Simulation summary

Calculations on CoNiSi₂ (space group P2₁) with DFT (r2SCAN) yield a minimum nearest-neighbour distance of 2.295 Å.
With hybrid DFT (HSE06), we obtain for ordered Cd₀.₇₅Hg₀.₂₅Se₀.₂₅Te₀.₇₅ (space group Cm) a minimum nearest-neighbour distance of 2.659 Å.
With hybrid DFT (HSE06), we obtain for CsNaZnS2 (space group C2/c) a minimum nearest-neighbour distance of 2.371 Å.
Calculations on YbH₂O₂Cl (space group P2₁/m) with DFT (r2SCAN) yield a minimum nearest-neighbour distance of 0.969 Å.